Simulation summary

Y2BeAlBO7 (space group P21) was studied in r2SCAN, where its average Bader volume per Y atom equals 12.3 Å^3, its average Bader volume per Be atom equals 1.3 Å^3, its average Bader volume per Al atom equals 3.4 Å^3, its average Bader volume per B atom equals 1.2 Å^3 and its average Bader volume per O atom equals 13.6 Å^3.
V6CrRu5 (space group Immm) was studied in r2SCAN, where its computed band gap equals 0.00 eV.